formula & symmetry & case & theory & remark & result \\
\hline
rhombohedral Ca1 O3 Sb1 & R$\bar{3}$ & +1.5% shear strain between [11-20] and [0001] & r2SCAN & - & median energy of the optical transitions 6.509 eV; energy relative to the unstrained cell 0.536 meV/atom; shear stress 0.830 GPa \\
hexagonal Fe1 S1 & P$\bar{6}$m2 & at 3 GPa & LDA & not the ground state & orbital moment of the most magnetic element 0.061 μB \\
delafossite YCuO$_{2}$ & R$\bar{3}$m & - & MACE-MPA-0 (machine-learned potential) & - & bulk modulus 119 GPa \\
trigonal Co5 Ni4 Rh1 & P3m1 & -2.25% biaxial strain in the (0001) plane & PBEsol & - & strain normal to the (0001) plane 1.421 % \\
PbSnMgTe3 & C2/c & C2 order with 71% unlike pairs & r2SCAN & - & volume 31.3 Å³ per atom \\
C6H5BrN2 & P-1 & at 4 GPa & HSE06+D3 & - & calculated smallest direct gap 2.874 eV \\
tetragonal Br1 Cl5 Cs2 Ge1 & I4mm & - & r2SCAN & doubtful & hole mass (harmonic mean over directions) 1.545 m_e \\
TaSeS & R3m & R3m order with 25% unlike pairs & rev-vdW-DF2 & - & formation energy -1.00 eV per atom \\